Computed values

* dissociative ionization of gaseous CH2CHO by electron impact to give rearranged CHCHO⁺, neutral H and 2 outgoing electrons, parent molecule: vinoxy radical: B2GP-PLYP-D3(BJ)//ωB97X-D3(BJ) (remark: not checked against measurements) reaction threshold energy from thermochemistry at 0 K 10.92 eV
* Cd-doped polar orthorhombic HfO2 (Pca2₁) with Cd on 6.25% of cation sites and charge-compensating vacancies on 3.12% of O sites, zero stress, one Hf30Cd2O62 SQS supercell, best unconstrained minimum-energy path found for switching 32 f.u.: HSE06 on r2SCAN+rVV10 geometries (remark: not checked against measurements) energy barrier for polarization reversal 37.4 meV per formula unit